RuPdGa2 [Fm-3m, No. 225], neutral gallium antisite on the ruthenium site (Ga(Ru)), 32-atom supercell, referenced to the pure elements / MS0 (remark: doubtful: it includes the strain energy of another functional's geometry) / formation energy 1.42 eV
Li2MnF5 [C2/c, No. 15], neutral lithium self-interstitial (Li(i)), 32-atom supercell, referenced to the pure elements / r²SCAN+rVV10 / formation energy -2.77 eV